{"formula": "Ag2SnH6", "sg": "P-3m1", "xc": "DFT-HSE06", "remark": "doubtful: it relaxed to a cell whose proportions differ from the given one's by over 8%; without LO-TO splitting", "highest optical phonon frequency at Γ [cm-1]": 1742}
{"formula": "ZrSc2Te4", "sg": "Cmmm", "xc": "DFT-r2SCAN", "density [g/cm3]": 5.818, "⟨d_NN⟩ [Å]": 2.906, "cell parameter a [Å]": 8.407, "lattice parameter b [Å]": 11.54, "c [Å]": 4.068, "mean Zr-site bond distance (CN = 6) [Å]": 2.956}
{"formula": "AlCu2Ni", "sg": "P4/mmm", "xc": "DFT-r2SCAN", "elastic stiffness coefficient c13 [GPa]": 135.7, "elastic stiffness coefficient c33 [GPa]": 225.9, "elastic stiffness coefficient c44 [GPa]": 101.2, "ν_VRH": 0.328}
{"formula": "SrBaSb2O4Cl2", "sg": "Amm2", "xc": "DFT (LDA)", "conduction-band effective mass [m₀]": 0.74}
{"formula": "AuTi4C2S", "sg": "P-6m2", "xc": "DFT-HSE06", "remark": "doubtful: it includes the strain energy of another functional's geometry", "formation energy [eV/atom]": -1.08}
{"formula": "InZr2N MAX phase", "case": "-1.5% biaxial strain in the (0001) plane", "xc": "DFT-r2SCAN", "lowest zone-center optical phonon frequency (negative if imaginary) [cm-1]": 65.67}
{"formula": "CGe3Si6", "sg": "Imm2", "xc": "DFT-PBEsol", "Debye temperature from elastic constants [K]": 516.6}
{"formula": "ScTlF6", "sg": "R-3", "case": "at 5 GPa", "xc": "DFT-HSE06", "lowest zone-center optical phonon frequency (negative if imaginary) [cm-1]": 89.02}
{"formula": "W2Ru2CN", "sg": "I-4m2", "xc": "SevenNet-l3i5 (machine-learned potential)", "atomic volume [Å3/atom]": 12.4}
{"formula": "SnAgPdHf", "sg": "F-43m", "xc": "HISS", "computed electronic band gap [eV]": 0.00}
{"formula": "PdPtHf4", "sg": "P4/mmm", "case": "-2.4% uniaxial strain along [001]", "xc": "PET-OMAD-S (machine-learned potential)", "remark": "without LO-TO splitting", "highest optical phonon frequency at Γ [cm-1]": 170}
{"formula": "BiSb (bismuth antimonide)", "sg": "R3m", "xc": "DFT-HSE06", "atomic volume [Å3/atom]": 33.7}
{"formula": "L12 Fe3Ga", "sg": "Pm-3m", "xc": "DFT-HSE06", "magnetic moment [μB/atom]": 2.02}
{"formula": "Co2Ge2Si", "sg": "P-3m1", "xc": "DFT-HSE06", "formation energy [eV/atom]": 0.02}
{"formula": "Na2LiSb", "sg": "P63/mmc", "xc": "DFT-r2SCAN", "atomic volume [Å3/atom]": 25.7}
{"formula": "InAgNiMg", "sg": "F-43m", "xc": "MACE-MPA-0 (machine-learned potential)", "shear modulus (VRH average) [GPa]": 25.15, "E_VRH [GPa]": 68.91, "elastic stiffness coefficient c11 [GPa]": 101.4, "elastic stiffness coefficient c12 [GPa]": 81.51, "elastic stiffness coefficient c44 [GPa]": 45.91, "ν_VRH": 0.370}